Computed values

Within r²SCAN, the I_S defect (site 3 of 3) in a sheet of ordered ZrS₁.₇₅Se₀.₂₅ (1-in-21 replacement) (remark: doubtful) is found to have an E_vac − EF of 4.97 eV.

Mn₂Co₃Ge (101̄0) [No. 164] (film 6.9 angstroms in thickness) was studied in r²SCAN, where its E_vac − EF equals 4.43 eV.

Within HSE, the (001) surface of Ti3Cu2Al4 [C2/m] (6.8 Å film) is found to have an E_vac − EF of 4.29 eV.

TiSiSb (100) [No. 129] (film 5.4 angstroms in thickness) was studied in GGA-PBEsol, where its E_vac − EF equals 4.34 eV.

Within LDA, the (010) surface of LaY5Sb6 [C2/m] (19.6 Å film) is found to have an E_vac − EF of 4.26 eV.

ZrWCoSi₂ (100) [No. 119] (film 7.5 angstroms in thickness) was studied in BLYP (remark: doubtful), where its E_vac − EF equals 3.86 eV.

Within r2SCAN+rVV10, MgZr₂N (112̄0) [No. 160] (film 8.2 angstroms in thickness) is found to have an E_vac − EF of 3.22 eV.

Within HSE, the (100) surface of LaRu2Si2N [I4/mmm] (8.1 Å film) is found to have an E_vac − EF of 4.33 eV.

Within r²SCAN, Hf₂CrSi₂ (100) [No. 127] (film 12.8 angstroms in thickness) (remark: doubtful) is found to have an E_vac − EF of 3.74 eV.

Within r2SCAN+SOC, the (100) surface of LaRuPdSi2 [I-4m2] (8.2 Å film) is found to have an E_vac − EF of 3.98 eV.

Within r²SCAN, the (001) surface of Ti2VC2 [C2/m] (22.1 Å film) is found to have an E_vac − EF of 2.91 eV.

The (101) surface of PdAg4Zn5 [P4/mmm] (9.1 Å film) was studied in HSE, where its E_vac − EF equals 3.99 eV.